Calculations on 1T-TaSe2 [P-3m1] with r2SCAN+rVV10 yield a barrier to sliding of 2.40 meV/Å².